First-principles data

With r²SCAN, we obtain for MoSi2-type Ti2Pd (I4/mmm, no. 139) a calculated band gap of 0.00 eV.
Calculations on 2H-SnS2 (P-3m1) (-1% biaxial strain in the (0001) plane) with HSE yield a calculated band gap of 1.99 eV. In experiments on unstrained SnS2 (hexagonal, P-3m1), the band gap is 2.22 eV (300 K).